First-principles data

Calculations on monoclinic Cd2TiO4 (space group No. 12) with MACE-MPA-0+D3(BJ) (machine-learned potential) (remark: without LO-TO splitting) yield a highest zone-center phonon frequency of 668 cm-1.
Calculations on monoclinic GaAl3N4 (space group No. 12) with PET-OMat-S (machine-learned potential) yield a mean lattice thermal conductivity at 300 K of 18.93 W/(m K) and a mean lattice thermal conductivity at 300 K with a single isotope of each element of 19.03 W/(m K).
Calculations on tetragonal NaLi2BrI2 (space group No. 139) (1 GPa) with r2SCAN+D3(BJ) (remark: without LO-TO splitting) yield a highest zone-center phonon frequency of 201 cm-1.
Calculations on tetragonal PbMg4SeTe4 (space group No. 139) (4 GPa) with DFT (PBEsol) (remark: doubtful) yield a static dielectric constant of 26.